With PBEsol, we obtain for a neutral Ge-site vacancy in GeSi<sub>2</sub>N<sub>4</sub> in #11 (periodic cell with 28 atoms) a calculated largest energy gap near the Fermi level of 2.840 eV and a calculated HOMO-LUMO energy gap ΔE<sub>HL</sub> of 0.000 eV.